Simulation summary

MnMo2S2Se4 (P3m1) by r2SCAN+rVV10 (remark: not the ground state) => mass density 5.660 g/cc, average nearest-neighbour interatomic distance 2.475 Å, a 3.304 Å, lattice parameter c 19.46 Å, average Mn-site bond length (6 nearest neighbors) 2.373 Å